First-principles data

a collision-limit estimate on CCSD(T)//PBE0-D3(BJ) gives the gas-phase reaction MoHF5 → MoF5 + H (remark: not checked against measurements) a maximum possible log10 k∞ at 200 °C, k∞ in s⁻¹ of 3.7, a maximum possible log10 k∞ at 300 °C, k∞ in s⁻¹ of 6.0 and a maximum possible log10 k∞ at 400 °C, k∞ in s⁻¹ of 7.7.
a collision-limit estimate on r²SCAN-D4//PBE0-D3(BJ) predicts that the gas-phase reaction Si(OtBu)4 → Si(OtBu)3 + OtBu (remark: not checked against measurements) has a maximum possible log10 k∞ at 200 °C, k∞ in s⁻¹ of -33.0, a maximum possible log10 k∞ at 300 °C, k∞ in s⁻¹ of -23.4 and a maximum possible log10 k∞ at 400 °C, k∞ in s⁻¹ of -16.7.
a collision-limit estimate on PBE0-D3(BJ) gives the gas-phase reaction ZnMe(CH2tBu) → ZnMe + CH2tBu (remark: not checked against measurements) a maximum possible log10 k∞ at 200 °C, k∞ in s⁻¹ of -12.0, a maximum possible log10 k∞ at 300 °C, k∞ in s⁻¹ of -6.6 and a maximum possible log10 k∞ at 400 °C, k∞ in s⁻¹ of -2.7.
a collision-limit estimate on ωB97M(2)//PBE0-D3(BJ) predicts that the gas-phase reaction AsBr2 → AsBr + Br (remark: not checked against measurements) has a maximum possible log10 k∞ at 200 °C, k∞ in s⁻¹ of -12.1, a maximum possible log10 k∞ at 300 °C, k∞ in s⁻¹ of -7.3 and a maximum possible log10 k∞ at 400 °C, k∞ in s⁻¹ of -3.9.